First-principles data

a single N adatom on Cu(111) was studied in r2SCAN+rVV10, where its nearest-neighbor Cu distance at the saddle point of the minimum-barrier hop equals 1.79 Å, its saddle-point height over the outermost atom of the clean surface, lowest-energy hopping path equals 0.96 Å, its Bader charge at the saddle point of the lowest-barrier hop equals -1.01 e and its adatom local spin magnetic moment, magnitude, by Hirshfeld analysis at the saddle of the minimum-barrier hop equals 0.00 Bohr magnetons.